First-principles data

LAK on r2SCAN geometries gives a Ga atom (bonded to 4 O and 1 H; to 4 O without the defect; 1.79 Å from the defect) at an O vacancy holding one H (charge +1; as H on metal; the missing O was bonded to 1 In and 3 Ga; nearest metals Ga at 1.9 Å, Ga at 1.9 Å, Ga at 2.4 Å, In at 2.7 Å and Ga at 3.2 Å) in amorphous indium gallium oxide with an atomic In:Ga ratio of 1:2 (remark: such values missed their lab check; a learned potential made the glass) a C_Q(⁷¹Ga) of 13.0 MHz.